According to DFT-r2SCAN, In₃ZnPt₂La₃ in P6̄2m has an unsigned quadrupole coupling constant (QCC) of Zn of 4.62 MHz, a Zn NQR frequency ν_NQR (highest line) of 1.38 MHz, a Vzz(In) of -5.96 ×10²¹ V/m², an EFG asymmetry parameter η at the In site of 0.80, an unsigned quadrupole coupling constant (QCC) of In of 111 MHz and an In NQR frequency ν_NQR (highest line) of 17.5 MHz.